Simulation summary

We ran r2SCAN on a free-standing 3.01 nm thick (111) film of TiAl [P4/mmm] (indices of the four-atom cell, 13 atomic layers) (remark: magnetic here, unlike the bulk, perhaps spuriously; functionals differ widely on its moments) and found that its largest atomic moment, m_max is 1.11 μ_B, its min. on-site moment μ_min (negative if antiparallel to μ_max) is -0.33 μ_B and its net total of the atom-resolved magnetic moments (26-atom cell) is 2.34 μ_B.
When a free-standing wire, 0.75 nm across and running along [100], of Ru2Al3 intermetallic [I4/mmm] (10 atoms per unit cell, composition Al6Ru4) is calculated with r2SCAN (remark: magnetic here, unlike the bulk, perhaps spuriously; functionals differ widely on its moments; another spin state competes), the largest atomic moment, m_max is 0.73 μ_B, the min. on-site moment μ_min (negative if antiparallel to μ_max) is -0.08 μ_B and the net total of the atom-resolved magnetic moments (10-atom cell) is 1.16 μ_B.